DFT results

Compound	System	Method	Remark	Result
defect complex of an oxygen vacancy and an added hydrogen atom near the a-La<sub>2</sub>O<sub>3</sub>/a-SiO<sub>2</sub> heterointerface	z = 0.5 Å into amorphous La<sub>2</sub>O<sub>3</sub>, with z = 0 at interface 1	r2SCAN	one site in one model; a metastable level in HSE06; the glass itself may hold the carrier; the passivant doesn't stay bonded at the defect; includes a wider rearrangement of the stack; an unsure charge correction; the same calculation in HSE06 missed its lab check	thermodynamic transition level ε(+2/+1) relative to the valence band maximum of amorphous La<sub>2</sub>O<sub>3</sub> 0.89 eV
interstitial H near the interface of amorphous La2O3 on amorphous HfO2	5.2 Å into the amorphous HfO2 from interface 1, bonded to 1 O at charge +1, bonded to 3 Hf at charge -1	HISS	one site in one model; a metastable level in HSE06; the H stays a proton, with its electrons on the stack's own atoms; the same calculation in HSE06 missed its lab check	thermodynamic transition level ε(0/-1) relative to the valence band maximum of amorphous La<sub>2</sub>O<sub>3</sub> 1.55 eV